compound  space group  theory  result
vanadium sulfide VS2  P63/mmc  r2SCAN+rVV10  theoretical single-layer band gap 0.10 eV; theoretical lowest spin-allowed direct gap of the isolated layer 0.41 eV
AuITe  P21/c  DFT-HSE06  theoretical single-layer band gap 1.67 eV
LiVCl4  P-1  DFT-HSE06  theoretical single-layer band gap 2.78 eV
CuS2O6F2  P-1  DFT-HSE06  theoretical single-layer band gap 4.18 eV